DFT results

| crystal | space group | system | functional | remark | result |
|---|---|---|---|---|---|
| CoAlCrBSe6 | #143 | - | r2SCAN+rVV10 | the magnetic order is undecided | net spin moment 0.3 μB per atom |
| Mn2O3 | #60 | - | r2SCAN+U | - | net spin moment 0.0 μB per atom |
| LuCo2Zn4 | #139 | - | r2SCAN | - | bulk modulus 119 GPa |
| ZrNi2 | #227 | (2 1 1) surface plane, treated as non-magnetic | r2SCAN | perhaps lowered by a distortion | surface energy γ 2.1 J m⁻² |
| ClF5 | #36 | (1 1 1) surface plane | r2SCAN | - | surface energy γ 0.0 J m⁻² |
| MgTi2CN2 | #164 | - | r2SCAN | - | cell volume per atom 10 A^3/atom |
| CaHgSn | Pnma | - | r2SCAN+rVV10 | - | elastic shear modulus 20 GPa; elastic modulus 53 GPa |
| MgMo3O6 | #8 | - | r2SCAN | - | cell volume per atom 11 A^3/atom |
| FeCuC | #166 | - | r2SCAN | - | crystal density 6.00 g/cm³; formation energy with respect to competing phases 257 meV atom⁻¹; cohesive energy per atom 5.13 eV atom⁻¹; D(EF) 0.38 per eV per atom |
| YReFe2B2 | #166 | - | r2SCAN | - | net spin moment 0.8 μB per atom |
| InTiWN2 | #38 | - | r2SCAN | - | cell volume per atom 14 A^3/atom |
| Sc3O4Br | P21/m | - | r2SCAN | - | net spin moment 0.0 μB per atom |
| Co2B6O9ClF2(NO3) | #143 | - | r2SCAN+U+rVV10 | - | cell volume per atom 10 A^3/atom |
| Ni2Pd3 | P4/nmm | - | PBEsol | - | bulk modulus 209 GPa |
| BaCr5Fe3 | Amm2 | - | r2SCAN | the magnetic order is undecided | net spin moment 0.0 μB per atom |
| Rh2RuTe6 | #162 | - | r2SCAN+rVV10 | - | crystal density 8.32 g/cm³; formation energy with respect to competing phases 104 meV atom⁻¹; cohesive energy per atom 4.06 eV atom⁻¹; D(EF) 0.41 per eV per atom |
| Ca5CAs2 | #63 | - | r2SCAN | - | cell volume per atom 32 A^3/atom |
| Al2NbVTe6 | #2 | - | r2SCAN+rVV10 | - | formation energy -0.5 eV atom⁻¹ |
| wurtzite ZnSe | #186 | light: 520, lifetime: 1, gap: HSE06, bands: semilocal | AMSET (on r2SCAN's bands) | - | electron mobility in the cell 458.1 cm² V⁻¹ s⁻¹; μh in the photovoltaic cell 29.1 cm² V⁻¹ s⁻¹ |
| Ge2WSe7 | #140 | - | r2SCAN+rVV10 | - | cell volume per atom 28 A^3/atom |
| LiFeP2O7 | #5 | (2 0 -1) surface plane | r2SCAN+U | - | surface energy γ 0.9 J m⁻² |
| MnFe2TcO6 | #146 | (0001) surface plane | r2SCAN+U | - | surface energy γ 1.1 J m⁻² |
| NbMo2N3 | Pmn21 | compare: mixture | RPBE | - | RPBE band gap 0.00 eV |
| Mn9Te2Cl16 | #58 | - | r2SCAN+rVV10 | - | formation energy -1.5 eV atom⁻¹ |